DFT results

We ran HSE06 hybrid DFT on a neutral Hf antisite on the Sn site (Hf_Sn) (site 1 of 2) in a sheet of Hf1 Nb1 S8 Sn2 (simulation box of 36 atoms) and found that its density of states within about 0.4 eV of the Fermi level is 0.216 states/eV per atom. We ran HISS on Sr incorporated on the Y sublattice (Sr_Y) in Al11 Ru1 Y1 in C2/m, monoclinic (sublattice concentration 1/4) and found that its density of states within about 0.4 eV of the Fermi level is 0.319 states/eV per atom.